PET-OMat-S (machine-learned potential) gives Mn3Fe2Co2 (Cm) (remark: without LO-TO splitting) a top zone-centre optical mode of 300 1/cm.
DFT-PBEsol gives Fe5CoRh2 (I4/mmm) (-0.75% biaxial strain in the (001) plane) an εzz (z normal to the (001) plane) of 0.855 %.
vdW-DF-C09 gives LaPtSbO6 (P312) (remark: doubtful) a hole eff. mass (directional harmonic avg.) of 2.400 mₑ.
DFT-PBEsol gives MgZn5S3Te3 (P3m1) (+1.5% uniaxial strain along [11-20]) an electron effective mass of 0.13 mₑ.
HISS gives B2 NiAl (Pm-3m) an electronic DOS in a window of about ±0.2 eV centered on the Fermi energy of 0.273 states/eV per atom and an avg. Fermi velocity vF of 11.03 10⁵ m/s.
DFT-r2SCAN predicts that BaPbSnBiO6 (F-43m) has an electronic DOS in a window of about ±0.2 eV centered on the Fermi energy of 0.110 states/eV per atom.
DFT-HSE06 predicts that BaNbP2 (R-3m) has a volume per atom of 22.1 Å3/atom.
evGW0+BSE predicts that CuNCO (Cmcm) has a binding energy of the lowest Q = 0 exciton of 0.413 eV and a refractive index at λ = 589 nm from the Bethe–Salpeter equation of 2.357.
HSE06+D3 gives C2H4N2S2 (P21/c) a volume per atom of 12.5 Å3/atom.
TM predicts that CH3N3O2S (P-1) has an electron effective mass of 5.00 mₑ.
GLLB-SC predicts that C6H6N2O4S (Cc) has a calculated minimum direct band gap of 4.072 eV.
DFT-HSE06 predicts that CdBe2ZnS4 (P3m1) has a volume per atom of 18.3 Å3/atom.
DFT-HSE06 gives ordered Cd0.625Zn0.375S0.875Te0.125 (Cm) a heat of formation of -0.76 eV/atom.
r2SCAN+D3(BJ) predicts that C16H22Br6F2N2Si (P-1) (remark: doubtful) has a hole eff. mass (directional harmonic avg.) of 5.384 mₑ.
AM05 gives ordered Ge0.5Si2.5N4 (F-43m) a heat of formation of -0.92 eV/atom.
AM05 gives LaY3As4 (Cmmm) a calculated energy gap of 0.00 eV.